Calculated properties

## calcium carbide CaC₁₂ (P6/mmm)
DFT (LDA) results
D(E) averaged from about 0.4 eV below to about 0.4 eV above EF: 0.187 states/eV per atom

## scandium indium sulfide Sc₂InS₄ (I4₁/amd), neutral missing S atom (V_S), supercell of 28 atoms
DFT-HSE06 results
D(E) averaged from about 0.4 eV below to about 0.4 eV above EF: 0.152 states/eV per atom

## calcium copper arsenide CaCuAs (P6̄m2)
DFT-HSE06 results
D(E) averaged from about 0.4 eV below to about 0.4 eV above EF: 0.143 states/eV per atom

## Ta₄W₃Ir intermetallic (Pmmm), Hf-on-Ta substitution (Hf_Ta) (next to 8 W), x_Hf = 6.25%
optB88-vdW results
D(E) averaged from about 0.4 eV below to about 0.4 eV above EF: 0.551 states/eV per atom

## cesium rubidium mercury fluoride CsRbHgF₆ (P3m1), neutral missing F atom (V_F) (3-fold site), supercell of 27 atoms
r2SCAN+D4 results
remark: doubtful: the cells may differ in a second way, such as a distortion that only some of them made, so their differences needn't come from the stated change
D(E) averaged from about 0.4 eV below to about 0.4 eV above EF: 0.543 states/eV per atom

## uranium chromium phosphide UCr₆P₄ (P6̄m2), neutral Cr-on-P antisite defect (Cr_P) (9-fold site), supercell of 33 atoms
DFT-PBEsol results
D(E) averaged from about 0.4 eV below to about 0.4 eV above EF: 1.130 states/eV per atom

## yttrium tin carbide Y₂SnC (R3̄m)
DFT-HSE06 results
D(E) averaged from about 0.4 eV below to about 0.4 eV above EF: 0.227 states/eV per atom

## Ru2GeSi (Fm-3m), neutral Ge-on-Ru antisite, 32-atom cell
optB86b-vdW results
D(E) averaged from about 0.4 eV below to about 0.4 eV above EF: 0.311 states/eV per atom

## titanium tantalum carbide TiTa₂C₂ (C2/c), N-on-C substitution (N_C), 1 out of 12
HSE03 results
D(E) averaged from about 0.4 eV below to about 0.4 eV above EF: 0.425 states/eV per atom

## La3Ag3Ga6AlIn2 (F222)
DFT-PBEsol results
D(E) averaged from about 0.4 eV below to about 0.4 eV above EF: 0.281 states/eV per atom
ΔE_mix vs. I4̄m2 LaAgGa₂Al and I4̄m2 LaAgGa₂In: 0.138 meV atom⁻¹

## YRh2Sn (P63/mmc), In substituting for Sn, 1 in 8
DFT-HSE06 results
D(E) averaged from about 0.4 eV below to about 0.4 eV above EF: 0.501 states/eV per atom

## La2RuPt3P4 (P-4m2)
BLYP results
D(E) averaged from about 0.4 eV below to about 0.4 eV above EF: 0.486 states/eV per atom

## La8Sn5P (I-4)
rev-vdW-DF2 results
D(E) averaged from about 0.4 eV below to about 0.4 eV above EF: 0.707 states/eV per atom

## Ti₆NbVCo₈ intermetallic (I4/mmm)
v2-sregTM results
D(E) averaged from about 0.4 eV below to about 0.4 eV above EF: 0.719 states/eV per atom
spin polarization near the Fermi level: 58.81 %
largest on-site spin moment: 1.254 Bohr magnetons

## Ge₃Sb₂Se₃Te₃ (P1), neutral missing Ge atom (V_Ge) (site 2 of 3), supercell of 33 atoms
r2SCAN+rVV10 results
D(E) averaged from about 0.4 eV below to about 0.4 eV above EF: 0.228 states/eV per atom

## Y₃Au₇Ga₄ intermetallic (P1̄)
DFT-r2SCAN results
D(E) averaged from about 0.4 eV below to about 0.4 eV above EF: 0.452 states/eV per atom

## hP12-tungsten diboride (P6₃/mmc)
optPBE-vdW results
D(E) averaged from about 0.4 eV below to about 0.4 eV above EF: 0.272 states/eV per atom

## YAgAl (P31m), Pb substituting for Ag (next to 6 Al and 3 Y), 1 in 9
DFT-PBEsol results
D(E) averaged from about 0.4 eV below to about 0.4 eV above EF: 0.497 states/eV per atom

## SrMg6Al2 (P4/mmm)
DFT-PBEsol results
D(E) averaged from about 0.4 eV below to about 0.4 eV above EF: 0.454 states/eV per atom

## strontium niobium titanium oxide Sr₃NbTi₂O₉ (P3̄m1), S-on-O substitution (S_O) (next to 2 Ti), 1 out of 27
DFT-PBEsol results
D(E) averaged from about 0.4 eV below to about 0.4 eV above EF: 0.188 states/eV per atom

## Mg₁₅Bi intermetallic (P6̄m2), Mn-on-Mg substitution (Mn_Mg) (site 2 of 5), 1 out of 30
v2-sregTM results
D(E) averaged from about 0.4 eV below to about 0.4 eV above EF: 0.454 states/eV per atom
spin polarization near the Fermi level: -6.99 %
net μ_spin per cell: 3.605 Bohr magnetons
largest on-site spin moment: 3.852 Bohr magnetons

## PuPt₂ intermetallic (Fd3̄m)
optB88-vdW results
D(E) averaged from about 0.4 eV below to about 0.4 eV above EF: 2.195 states/eV per atom
spin polarization near the Fermi level: 79.12 %
largest on-site spin moment: 5.167 Bohr magnetons

## NbSe2 (P63/mmc), Si substituting for Se (site 2 of 2), 1 in 32
DFT (LDA) results
D(E) averaged from about 0.4 eV below to about 0.4 eV above EF: 0.583 states/eV per atom

## In₉SnBi₂ intermetallic (P4/mmm)
DFT-r2SCAN results
D(E) averaged from about 0.4 eV below to about 0.4 eV above EF: 0.510 states/eV per atom

## hafnium cobalt silicide HfCoSi (Pnma), W-on-Hf substitution (W_Hf), 1 out of 8
DFT-r2SCAN results
D(E) averaged from about 0.4 eV below to about 0.4 eV above EF: 0.577 states/eV per atom

## Mg₇Au intermetallic (Fm3̄m), Pb-on-Mg substitution (Pb_Mg) (next to 12 Mg), 1 out of 56
DFT (LDA) results
remark: doubtful
D(E) averaged from about 0.4 eV below to about 0.4 eV above EF: 0.469 states/eV per atom

## Mg₂La₃In₄ intermetallic (C2/m), neutral missing Mg atom (V_Mg), supercell of 36 atoms
optPBE-vdW results
D(E) averaged from about 0.4 eV below to about 0.4 eV above EF: 0.717 states/eV per atom

## Ti₄AuIn₃ intermetallic (P4/mmm)
TM results
D(E) averaged from about 0.4 eV below to about 0.4 eV above EF: 0.952 states/eV per atom

## TaNbSi₂P₂ (P4mm)
DFT (LDA) results
D(E) averaged from about 0.4 eV below to about 0.4 eV above EF: 0.234 states/eV per atom

## HfTa₂SiGe (Pmc2₁)
DFT-PBEsol results
D(E) averaged from about 0.4 eV below to about 0.4 eV above EF: 0.317 states/eV per atom
G_VRH: 118.5 GPa
Young's modulus (Voigt–Reuss–Hill average): 294.9 GPa
ω_max(Γ) of the simulation cell: 411.3 1/cm
ΔE_mix vs. P4/mbm HfTa₂Si₂ and P4/mbm HfTa₂Ge₂: 1.209 meV atom⁻¹
Poisson's ratio (Voigt–Reuss–Hill average): 0.245

## Ba₇Al₁₃ intermetallic (P3̄m1)
N12 results
D(E) averaged from about 0.4 eV below to about 0.4 eV above EF: 0.480 states/eV per atom

## lanthanum cobalt silicide La₂Co₂Si (R3̄m), Mn-on-Co substitution (Mn_Co), 1 out of 14
DFT-PBEsol results
D(E) averaged from about 0.4 eV below to about 0.4 eV above EF: 1.075 states/eV per atom
spin polarization near the Fermi level: -2.40 %
net μ_spin per cell: 1.277 Bohr magnetons
largest on-site spin moment: 1.839 Bohr magnetons